Computed values

Within r2SCAN+rVV10, the reaction B-O + HCl → B-Cl + H-O of one molecule with one B-O bond in borophosphosilicate glass with three B and two P to 14 Si (modelled as Si28B6P4O75) (mean over 3 typical bonds) (remark: barely checked against measurements; the glass is a bond-switching model; probably about 0.2 eV too low, to judge by coupled cluster on molecules; at some sites the attacked bond doesn't fully break) is found to have a reaction barrier measured from the free molecule and the empty glass of 1.32 eV and a reaction barrier measured from the molecule's most stable state beside the bond of 1.49 eV.
The reaction O-H* + HfCp(NMe2)3 → O-Hf(C5H5)(NMe2)2* + HNMe2 (HfCp(NMe2)3 = (cyclopentadienyl)tris(dimethylamido)hafnium) at a full inhibitor layer of butyl(dimethylamino)dimethylsilane (bound by SiMe2(nBu)(NMe2) + H* → SiC6H15* + C2H7N; 2.1 per nm²) on a-SiO2 (4.1 OH/nm²) (1.45 nm² supercell) was studied in optB88-vdW//r2SCAN+rVV10 (remark: not checked against measurements; an unconfirmed saddle; one patch of a glass that a learned potential made; the slab has a lower form), where its transition-state energy relative to the separated reactants equals -0.08 eV, its activation energy Ea referenced to the adsorbed state equals 1.02 eV and its transition-state energy difference between the inhibited and uninhibited surfaces (inhibited − uninhibited, each at its best site) equals 1.82 eV.